Formula  Symmetry  Case  Method  Result
trigonal Zr2C  #164  -  MS-PBEl  volume per atom 17.4 Å3/atom
Hf3TiS4Se4  -  Nb dopant on a Hf site (site 2 of 3) in a sheet, 1 in 9  DFT (r2SCAN)  workfunction 5.38 eV
triclinic Cu10In5B5Se18Br2  #1  close pair  r2SCAN+rVV10  energy change ΔE on forming the pair from isolated defects -0.649 eV
orthorhombic Ca2Cu3O5  #65  -  DFT (PBEsol)  incompressibility 125 GPa